{"formula": "PtSn₄ on a gallium nitride (0001) substrate", "xc": "r²SCAN", "interfacial energy per unit area (γ_int) [J/m²]": 1.27}
{"formula": "Nb₂AlC on an InGaP₂(001) substrate", "xc": "r²SCAN", "interfacial energy per unit area (γ_int) [J/m²]": 0.05}
{"formula": "LaRh₃ on a germanium(001) substrate", "xc": "r²SCAN", "interfacial energy per unit area (γ_int) [J/m²]": -0.82}
{"formula": "erbium monosilicide on an InAlP₂(001) substrate", "xc": "r²SCAN", "interfacial energy per unit area (γ_int) [J/m²]": -0.98}
{"formula": "titanium silicon carbide on a H-terminated diamond(001) substrate", "xc": "r²SCAN", "interfacial energy per unit area (γ_int) [J/m²]": 0.64}
{"formula": "Yb3Ge5 on AlGaSb2(001)", "xc": "r²SCAN", "interfacial energy per unit area (γ_int) [J/m²]": 0.17}
{"formula": "LuSi on Si(111), with segregated O", "xc": "r²SCAN", "interfacial energy per unit area (γ_int) [J/m²]": -0.52}
{"formula": "Yb₃Ge₅ on a germanium(110) substrate", "xc": "r²SCAN", "interfacial energy per unit area (γ_int) [J/m²]": 0.67}
{"formula": "HfGa₃ on a H-terminated diamond(001) substrate", "xc": "r²SCAN", "interfacial energy per unit area (γ_int) [J/m²]": 1.33}
{"formula": "zinc on a germanium(001) substrate", "xc": "r²SCAN", "interfacial energy per unit area (γ_int) [J/m²]": 0.67}
{"formula": "erbium monosilicide on an AlGaN₂(101̄0) substrate", "xc": "r²SCAN", "interfacial energy per unit area (γ_int) [J/m²]": 0.64}
{"formula": "copper monotelluride on a gallium arsenide (001) substrate", "xc": "r²SCAN", "interfacial energy per unit area (γ_int) [J/m²]": -0.01}